Simulation summary

Within DFT (r2SCAN), monoclinic Y$_2$PdPt (P2$_1$/m) is found to have a main component V$_{zz}$ of the EFG tensor at Pd of -6.39 ×10²¹ V/m², an EFG asymmetry parameter η at the Pd site of 0.40, a magnitude of e²qQ/h at the Pd site of 102 MHz and a highest pure quadrupole resonance frequency of palladium of 29.7 MHz.
tetragonal Ba$_2$Zn$_3$Ga$_5$ (P$\bar{4}$m2) was studied in DFT (r2SCAN), where its main component V$_{zz}$ of the EFG tensor at Ba equals 3.40 ×10²¹ V/m², its EFG asymmetry parameter η at the Ba site equals 0.35, its magnitude of e²qQ/h at the Ba site equals 19.4 MHz and its highest pure quadrupole resonance frequency of barium equals 9.89 MHz.
Within DFT (r2SCAN), Pb2MgWO6 (Pnma) is found to have a main component V$_{zz}$ of the EFG tensor at W of 13.7 ×10²¹ V/m² and an EFG asymmetry parameter η at the W site of 0.57.
Within DFT (r2SCAN), FrRu2O8 (No. 166) is found to have a main component V$_{zz}$ of the EFG tensor at Fr of -5.57 ×10²¹ V/m², an EFG asymmetry parameter η at the Fr site of 0.00, a main component V$_{zz}$ of the EFG tensor at Ru of -2.22 ×10²¹ V/m², an EFG asymmetry parameter η at the Ru site of 0.00, a magnitude of e²qQ/h at the Ru site of 24.7 MHz and a highest pure quadrupole resonance frequency of ruthenium of 7.42 MHz.